{"formula": "kesterite Ag2ZnSiSe4", "case": "bands: hse06, direction: fastest, kelvin: 300, field: 100, length: 50, height: 0.65", "xc": "ensemble Monte Carlo (on r2SCAN's valleys corrected by HSE06, with an input set by hand)", "remark": "with an input chosen by hand", "maximum of the electron velocity–field curve [10⁷ cm/s]": 1.61, "field required for 90% of maximum electron velocity [kV/cm]": 19, "field Ep at the maximum of the electron velocity-field characteristic [kV/cm]": 26, "drop in electron drift velocity from its peak to its value at twice the peak field [%]": 34, "electron drift velocity vd at E = 100 kV/cm [10⁷ cm/s]": 0.69, "average electron energy at 100 kV/cm [eV]": 0.616}
{"formula": "La4OsSi", "sg": "#11", "xc": "r²SCAN", "shear modulus [GPa]": 19, "elastic modulus (E) [GPa]": 51}
{"formula": "HfRhZn", "sg": "#62", "xc": "r2SCAN+rVV10", "total magnetic moment per atom [μB/atom]": 0.00}
{"formula": "popovite (Cu5O2(AsO4)2)", "xc": "Boltzmann equation in r2SCAN+U", "remark": "without scattering by spins", "ratio of the largest to the smallest principal lattice thermal conductivity at room temperature in r2SCAN with a Hubbard U correction": 2.7, "lattice thermal conductivity κl along the lowest-conductivity direction, calculated with r²SCAN+U at room temperature [W m-1 K-1]": 1.53, "orientation-averaged phonon thermal conductivity at room temperature from r²SCAN+U Boltzmann transport calculations [W m-1 K-1]": 2.77}
{"formula": "(111)-oriented In7GeIrO8 surface", "sg": "#216", "xc": "r2SCAN+rVV10", "surface energy γ [J m-2]": 0.84}
{"formula": "Ba3MnO5", "sg": "#140", "xc": "r2SCAN+U", "shear modulus [GPa]": 36, "elastic modulus (E) [GPa]": 95}
{"formula": "double perovskite strontium aluminum tantalate", "sg": "#225", "xc": "r²SCAN", "incompressibility [GPa]": 188}
{"formula": "Pm4HgS2", "sg": "#194", "xc": "r2SCAN+rVV10, for the best-conducting or the mean polarisation", "remark": "above a zero of ε1 at 0.39 eV that is too damped to count", "Epl of the lowest plasmon mode (best-conducting or average polarization) [eV]": 12.78}
{"formula": "Sc5Sn4", "sg": "#64", "xc": "r²SCAN", "incompressibility [GPa]": 72}
{"formula": "MgHgZn2S4", "sg": "#121", "xc": "HSE06", "calculated minimum direct band gap [eV]": 2.66, "calculated band gap with SOC [eV]": 2.64, "ρ_calc [g/cm^3]": 4.57, "energy relative to competing phases [meV per atom]": 18}
{"formula": "ZnAlON", "sg": "Pmc21", "case": "temperature: 300", "xc": "HSE06", "c-axis κl at room temperature obtained by solving the BTE at the HSE06 level [W m-1 K-1]": 26.74}
{"formula": "CaScRh2", "sg": "P4/mmm", "xc": "r²SCAN", "electron-phonon resistivity at room temperature along the direction of highest conductivity [μΩ cm]": 3.37}